Calculated properties

## intermetallic Ni2CuSn(1 0 0) slab (space group Ama2), d_slab = 8.5 Å
DFT (PBE) results
remark: doubtful: it includes the strain energy of another functional's geometry
surface energy: 1.33 J m⁻²

## Si2CGe(11-20) slab (space group R3m), d_slab = 6.9 Å
DFT (PBEsol) results
remark: doubtful: it includes the strain energy of another functional's geometry
surface energy: 0.74 J m⁻²

## AlN (space group Fm-3m), (001) surface, 10.1 Å film
DFT (PBEsol) results
surface energy: 1.58 J m⁻²

## dinickel silicide (Ni2Si) (space group Fm-3m), (1 1 0) face, d_slab = 13.2 Å
DFT (PBEsol) results
remark: doubtful: it includes the strain energy of another functional's geometry
surface energy: 1.82 J m⁻²

## lanthanum yttrium oxide (LaYO3) (space group P3m1), (11-20) face, d_slab = 3.8 Å
DFT (PBE) results
remark: doubtful: it includes the strain energy of another functional's geometry
surface energy: 0.89 J m⁻²

## t-zirconia(1 0 0) slab, d_slab = 5.4 Å
PET-OMAD-S (machine-learned potential) results
surface energy: 1.77 J m⁻²
observed: ZrO2 (tetragonal, P42/nmc): mean surface energy 0.9 J/m² (nanostructure, surface enthalpy, nanocrystalline samples, area from XRD crystallite size, oxide melt solution calorimetry)

## NaNbO2 (sodium niobium oxide) (space group P63/mmc), (11-20) face, d_slab = 4.5 Å
SevenNet-0 (machine-learned potential) results
surface energy: 1.44 J m⁻²

## tellurium (Te) (space group Pm-3m), (0 0 1) face, d_slab = 16.0 Å
r2SCAN meta-GGA results
remark: doubtful: it includes the strain energy of another functional's geometry
surface energy: 0.19 J m⁻²

## YSc4N5 (yttrium scandium nitride) (space group I4/m), (0 0 1) face, d_slab = 4.6 Å
DFT (PBEsol) results
surface energy: 1.18 J m⁻²

## copper chromium disulfide (CuCrS2) (space group R3m), (11-20) face, d_slab = 5.2 Å
DFT (PBE) results
remark: doubtful: it includes the strain energy of another functional's geometry
surface energy: 0.63 J m⁻²

## Ru3Sb (ruthenium antimonide) (space group Pm-3m), (1 1 1) face, d_slab = 9.0 Å
DFT (PBE) results
remark: doubtful: it includes the strain energy of another functional's geometry
surface energy: 1.05 J m⁻²

## NbN (space group I41md), (110) surface, 4.1 Å film
DFT (PBEsol) results
remark: doubtful: it includes the strain energy of another functional's geometry
surface energy: 2.93 J m⁻²

## WMoSi4 (tungsten molybdenum silicide) (space group C2/m), (1 0 0) face, d_slab = 8.1 Å
PET-OMAD-S (machine-learned potential) results
surface energy: 2.49 J m⁻²

## InGa2Al2P5 (indium gallium aluminum phosphide) (space group Imm2), (1 0 0) face, d_slab = 7.8 Å
PBE+D3 results
remark: doubtful: it includes the strain energy of another functional's geometry
surface energy: 0.96 J m⁻²

## TiNiSi2 (titanium nickel silicide) (space group Pmmn), (0 0 1) face, d_slab = 14.5 Å
RPBE results
surface energy: 1.13 J m⁻²

## PtPd2Ni3Si3 (space group Amm2), (010) surface, 15.9 Å film
PET-OMAD-S (machine-learned potential) results
surface energy: 1.95 J m⁻²